Computed values

[DFT (LDA)] W2ReS5Se (space group Cm), sheet, 2 layers (remark: doubtful): work function = 4.6 eV
[HSEsol] Ni3V, (10-10)-oriented film, about 8 Å thick: work function = 4.9 eV